* cubic Al₃Sc (scandium trialuminide) in Pm3̄m, interstitial H (Hᵢ) diffusion, highest saddle point along the three-dimensional migration path, H adjacent to 2 Al and 1 Sc: r2SCAN meta-GGA shortest H-Al distance 1.73 Å, shortest H-Sc distance 1.94 Å, distance of H from the nearest ideal Al site 1.53 Å, length of H's hop 1.37 Å